| Compound | Space group | Functional | Atomisation energy per atom calculated with diffusion QMC [eV/atom] | measured |
|---|---|---|---|---|
| Cs2SiAs2 | Ibam | diffusion Monte Carlo on cohesion (with LDA's fixed nodes) | 3.02 | - |
| SiCl4 | Pbcn | diffusion Monte Carlo on cohesion (with LDA's fixed nodes) | 3.51 | - |
| orthorhombic Ca2Si | Pnma | diffusion Monte Carlo on cohesion (with LDA's fixed nodes) | 3.26 | - |
| NaIO3 | R3c | diffusion Monte Carlo on cohesion (with LDA's fixed nodes) | 2.97 | - |
| Be4Mg3P4S | R-3m | diffusion Monte Carlo on cohesion (with LDA's fixed nodes) | 3.64 | - |
| SiTeI2 | Pna21 | diffusion Monte Carlo on cohesion (with LDA's fixed nodes) | 2.75 | - |
| Cd4AsPI2 | I-42m | diffusion Monte Carlo on cohesion (with LDA's fixed nodes) | 2.03 | - |
| BaP3 | C2/m | diffusion Monte Carlo on cohesion (with LDA's fixed nodes) | 3.69 | - |
| P4S5 | P21 | diffusion Monte Carlo on cohesion (with LDA's fixed nodes) | 3.27 | - |
| Al2CaSiC3 | Pnma | diffusion Monte Carlo on cohesion (with LDA's fixed nodes) | 5.36 | - |
| Na2TeI6 | P-31c | diffusion Monte Carlo on cohesion (with LDA's fixed nodes) | 2.12 | - |
| AlNaTe2 | I-42d | diffusion Monte Carlo on cohesion (with LDA's fixed nodes) | 3.24 | - |
| As2Se3 | Pbcn | diffusion Monte Carlo on cohesion (with LDA's fixed nodes) | 2.74 | As2Se3 (phase not stated): cohesive energy 2.93 eV per atom (heats of formation) |
| Na2SeI6 | Fddd | diffusion Monte Carlo on cohesion (with LDA's fixed nodes) | 1.96 | - |
| SrRbBr3 | Cmcm | diffusion Monte Carlo on cohesion (with LDA's fixed nodes) | 3.68 | - |
| MgLiCsCl4 | P63 | diffusion Monte Carlo on cohesion (with LDA's fixed nodes) | 3.54 | - |